| formula | symmetry | system | functional | remark | result | lab value |
|---|---|---|---|---|---|---|
| molybdenum(IV) selenide (MoSe₂) | - | freestanding sheet | LDA | without LO-TO splitting | highest Γ-point phonon frequency 361 cm^-1 | - |
| ZnScInO₄ | R3m, rhombohedral | on the lattice of InGaZnO4 | r2SCAN+rVV10 | - | calculated E_g^dir 2.592 eV | - |
| Cu₄Hf₃As₂ | P6̄2m, hexagonal | - | LAK | doubtful: it includes the strain energy of another functional's geometry | heat of formation -0.44 eV/atom | - |
| ordered Mg₀.₅Zn₀.₅Se | R3̄m, rhombohedral | - | PET-MAD-S 1.6 (machine-learned potential) | doubtful: the cell is unstable against strain in DFT | G_VRH 31.66 GPa; E_VRH 82.74 GPa; C11 120.9 GPa; C12 51.83 GPa; C13 41.69 GPa; C33 130.0 GPa | - |
| BiCuS₂ | Amm2, orthorhombic | - | PET-OMat-S (machine-learned potential) | - | heat of formation -0.11 eV/atom | BiCuS2 (Pnma): formation enthalpy = -138.2 kJ/mol (298 K, EMF) |
| YCu2PS2 | I4/mmm | - | MACE-MPA-0 (machine-learned potential) | - | G_VRH 16.78 GPa; E_VRH 46.10 GPa; C11 103.5 GPa; C12 42.74 GPa; C13 34.23 GPa; C33 118.7 GPa | - |
| MoSi₃C₄ | P3m1, trigonal | - | MACE-MPA-0 (machine-learned potential) | - | heat of formation -0.05 eV/atom | - |
| ordered Sc₀.₅In₀.₅N | R3̄m, rhombohedral | - | r²SCAN | - | C13 97.07 GPa; C33 393.4 GPa; C44 107.8 GPa | - |
| ordered GaP₀.₅As₀.₅ | P3m1, trigonal | - | PBE | - | calculated band gap 0.70 eV | GaP0.5As0.5 (alloy, F-43m): band gap = 2.05 eV |
| Hg₃SSeTe | P3m1, trigonal | - | PET-OMat-S+D3(BJ) (machine-learned potential) | without LO-TO splitting | highest Γ-point phonon frequency 258 cm^-1 | - |
| LiHV₂O₆ | R3, rhombohedral | - | r²SCAN | - | calculated E_g^dir 2.690 eV | - |
| InSbSe₃ | Cm, monoclinic | at 0.5 GPa | LAK | - | calculated band gap 1.32 eV | InSbSe3 (α, orthorhombic) at ambient pressure: band gap = 1.1 eV |
| TeMoO₆ | P4mm, tetragonal | - | PBEsol | - | heat of formation -1.41 eV/atom | - |
| Ga₂InP₃ | C222₁, orthorhombic | - | GFN1-xTB (tight binding) | - | cell volume per atom 23.4 A^3/atom | - |
| ordered Sb₂Se₁.₅Te₁.₅ | - | freestanding sheet | PBE | - | electron effective mass m* 0.11 m_0 | - |
| wolframite nickel tungsten oxide | - | -0.75% uniaxial strain along [001] | PBEsol | - | net magnetic moment μ 0.33 μB/atom | - |